First-principles data

amorphous InGaZnO4 with 6.9 OH per nm², reaction O-Ti(OiPr)3* + H2O → O-Ti(OH)(OiPr)2* + iPrOH (co-reactant's ligand exchange; following O-H* + Ti(OiPr)4 → O-Ti(OiPr)3* + iPrOH; the grafted Ti is bonded to one O and one OH of the surface), 1.16 nm² cell by r2SCAN+rVV10 (remark: one patch of a glass that a learned potential made) -> bond distance of the new Ti-O bond in the product state 1.91 Å